First-principles data

Q: What does DFT (PBEsol) give for FeRu3La2 [R-3m, rhombohedral]?
A: The density of states within about 0.2 eV of the Fermi level is 1.178 states/eV per atom, the spin polarisation near the Fermi level is -25.02 %, the shear modulus (Hill average) is 14.84 GPa, the Young's modulus (Hill average) is 43.04 GPa, the elastic constant C11 is 171.6 GPa and the elastic constant C12 is 150.9 GPa.

Q: What does optB88-vdW give for ZnPd3 [I4/mmm, tetragonal]?
A: The density of states within about 0.2 eV of the Fermi level is 0.800 states/eV per atom and the mean Fermi velocity is 2.676 10⁵ m/s.

Task: estimate the AM05 result for tantalum monoxide (TaO) [R-3m, rhombohedral].
Answer: density of states within about 0.2 eV of the Fermi level 0.424 states/eV per atom and mean Fermi velocity 7.854 10⁵ m/s

Task: estimate the HSE12s+SOC result for MoW2GeC4 [P3m1, trigonal] (cell parameters taken from W2MoSiC4).
Answer: density of states within about 0.2 eV of the Fermi level 0.341 states/eV per atom

Task: estimate the DFT-LDA result for Ni5Co [P4/mmm, tetragonal] (uniaxial strain ε = +1.6% along [110]).
Answer: density of states within about 0.2 eV of the Fermi level 1.445 states/eV per atom, spin polarisation near the Fermi level -75.82 % and largest spin moment on one atom 1.680 μB

Task: estimate the r2SCAN meta-GGA result for PdTe5 [P2/m, monoclinic].
Answer: density of states within about 0.2 eV of the Fermi level 0.382 states/eV per atom

Q: What does OFR2 give for CaGe [Cmcm, orthorhombic]?
A: The density of states within about 0.2 eV of the Fermi level is 0.410 states/eV per atom.

Q: What does HSE06 hybrid DFT give for ZnSrBa [F-43m, cubic]?
A: The density of states within about 0.2 eV of the Fermi level is 1.303 states/eV per atom and the mean Fermi velocity is 3.025 10⁵ m/s.

Q: What does DFT (PBEsol) give for FeNb5 [P4/mmm, tetragonal] (under biaxial strain of +0.8% in the (001) plane)?
A: The density of states within about 0.2 eV of the Fermi level is 0.963 states/eV per atom, the spin polarisation near the Fermi level is 5.61 %, the largest spin moment on one atom is 1.079 μB, the energy relative to the unstrained cell is 1.692 meV/atom and the mean in-plane stress, positive in tension is 2.204 GPa.

Q: What does DFT (PBEsol) give for Au2InSb [Pm, monoclinic] (+1.5% uniaxial deformation along [010], cell otherwise fixed)?
A: The density of states within about 0.2 eV of the Fermi level is 0.401 states/eV per atom, the mean Fermi velocity is 8.965 10⁵ m/s, the energy relative to the unstrained cell is 1.795 meV/atom and the uniaxial stress, positive in tension is 1.647 GPa.

Task: estimate the DFT-LDA result for NiAl [R-3m, rhombohedral].
Answer: density of states within about 0.2 eV of the Fermi level 0.382 states/eV per atom and mean Fermi velocity 6.511 10⁵ m/s

Task: estimate the optB88-vdW result for cobalt disilicide (CoSi2) [I4/mcm, tetragonal] (at 1.5 gigapascals).
Answer: density of states within about 0.2 eV of the Fermi level 0.349 states/eV per atom

Task: estimate the WC result for AuAl3P4 [P3m1].
Answer: density of states within about 0.2 eV of the Fermi level 0.299 states/eV per atom

Task: estimate the rev-vdW-DF2 result for B1 indium monoselenide (uniaxial strain ε = +1% along [001]).
Answer: density of states within about 0.2 eV of the Fermi level 0.506 states/eV per atom, mean Fermi velocity 8.267 10⁵ m/s, energy relative to the unstrained cell 0.449 meV/atom and uniaxial stress, positive in tension 0.406 GPa

Q: What does r2SCAN meta-GGA give for Ga2Zn2Pt2Al [R-3m, rhombohedral]?
A: The density of states within about 0.2 eV of the Fermi level is 0.290 states/eV per atom.

Q: What does PBEsol+SOC give for MnCo2Sn [Fm-3m]?
A: The density of states within about 0.2 eV of the Fermi level is 0.333 states/eV per atom, the largest spin moment on one atom is 3.168 μB and the largest orbital moment on one atom, in size is 0.034 μB.
Experiment gives MnCo2Sn (Fm-3m) an ordered moment of 3.6 μB (L2_1, for Mn).